With r2SCAN, we obtain for MnCaB$_{4}$ in Pbam, No. 55 a volume of 9.7 Å³/atom. Calculations on Y$_{3}$La$_{2}$ in R$\bar{3}$m, No. 166 with r2SCAN yield a volume of 35.1 Å³/atom. With r2SCAN, we obtain for Sn$_{2}$Mg$_{4}$Sr in P4$_{2}$/mnm, No. 136 a volume of 26.3 Å³/atom. With r²SCAN+rVV10, we obtain for C13H10ClN3OS in P-1 a volume of 10.7 Å³/atom. Calculations on Y$_{5}$NS$_{5}$ in C2/m, No. 12 with r2SCAN yield a volume of 21.6 Å³/atom. With r²SCAN+rVV10, we obtain for SrTl$_{2}$KBr$_{5}$ in Cmc2$_{1}$, No. 36 a volume of 36.8 Å³/atom. With r2SCAN, we obtain for As2P in P1 a volume of 23.2 Å³/atom. With r2SCAN, we obtain for Pt$_{3}$Fe$_{3}$V$_{2}$ in Pmmm, No. 47 a volume of 13.6 Å³/atom.